Computed values

zirconium rhodium silicide (Zr<sub>2</sub>RhSi) (space group No. 38) / r²SCAN / states at the Fermi level 0.83 per eV per atom
yttrium scandium phosphide (YScP<sub>2</sub>) (space group No. 123) / r²SCAN / states at the Fermi level 0.089 per eV per atom
Sc8CS4 (space group R-3m) / r²SCAN / states at the Fermi level 0.43 per eV per atom
MgCo<sub>3</sub>Al<sub>2</sub> intermetallic (space group No. 123) / r²SCAN / states at the Fermi level 0.32 per eV per atom
YMg<sub>4</sub>Rh<sub>2</sub> intermetallic (space group No. 136) / r²SCAN / states at the Fermi level 0.52 per eV per atom
LaCoSiN (space group No. 129) / r²SCAN / states at the Fermi level 0.36 per eV per atom
Sc3Mg2Pd (space group Cmmm) / r²SCAN / states at the Fermi level 0.68 per eV per atom
strontium silver vanadium telluride (SrAgVTe<sub>3</sub>) (space group No. 11) / r2SCAN+rVV10 / states at the Fermi level 0.55 per eV per atom